Within HSE06, a Cl substitutional on O in rutile SnO$_{2}$ (remark: further charges may be stable) is found to have a (+/0) CTL above the VBM of 2.81 eV. As measured, SnO2 (rutile, P42/mnm) has a defect level below the conduction band of 0.12 eV (for Cl, donor).

Within r2SCAN with HSE06 band edges, a Cl substitutional on O in SrNb$_{2}$O$_{6}$ (P2$_{1}$/c) (crystallographic site 4e, x/a = 0.25, y/b = 0.14, z/c = 0.37) (remark: further charges may be stable) is found to have a (+/0) CTL above the VBM of 4.21 eV and a (+/0) CTL below the CBM of 0.32 eV.

An In substitutional on Sn in ordered Sn$_{0.125}$Ge$_{0.875}$Te (R3m) was studied in r2SCAN+rVV10 with HSE06 band edges, where its (0/-) CTL above the VBM equals 0.00 eV and its (0/-) CTL below the CBM equals 0.55 eV.

Within HSE06, a Te vacancy in ordered GeTe$_{0.75}$Se$_{0.25}$ (R3m) (remark: further charges may be stable) is found to have a (0/2-) CTL above the VBM of 0.07 eV and a (0/2-) CTL below the CBM of 0.41 eV.

The complex formed by a Zr substitutional on Ga and an O vacancy in beta-Ga$_{2}$O$_{3}$ (C2/m) was studied in HSE06 (remark: Zr_Ga–v_O(+3) is lower with its parts further apart), where its (3+/+) CTL above the VBM equals 2.49 eV and its (3+/+) CTL below the CBM equals 1.71 eV.

Within HSE06, Fe on Rh's site in Sr3InRhO6 (R-3c) is found to have a (0/-) CTL above the VBM of 2.44 eV and a (0/-) CTL below the CBM of 0.88 eV.

The H interstitial in SrGa$_{2}$As$_{2}$ (P2/m) was studied in HSE06, where its (+/-) CTL above the VBM equals 0.25 eV and its (+/-) CTL below the CBM equals 0.58 eV.

A vanadium substitutional on La in BaLa$_{2}$O$_{4}$ (Fd$\bar{3}$m) was studied in HSE06 (remark: further charges may be stable), where its (-/2-) CTL above the VBM equals 4.75 eV, its (-/2-) CTL below the CBM equals 0.09 eV, its (2-/3-) CTL above the VBM equals 4.83 eV and its (2-/3-) CTL below the CBM equals 0.01 eV.